Computed values

## O6UW in #148
r2SCAN+U results
static dielectric constant: 154.3

## chalcopyrite AlAs2Ga
HSEsol results
static dielectric constant: 11.3

## AlHO2 in #31
DFT (r2SCAN) results
static dielectric constant: 9.3

## As2In8Se9 in #143
r2SCAN+rVV10 results
static dielectric constant: 10.3

## F21Hf3LuZn3 in #15
PBE0 results
static dielectric constant: 6.3

## Ge3Si in #115
r2SCANh results
static dielectric constant: 13.6

## Li5Ag3Ti4O12 in C2/m
hybrid DFT (HSE06) results
static dielectric constant: 26.6

## calcite-type AlBO3 in #167
DFT (r2SCAN) results
static dielectric constant: 8.1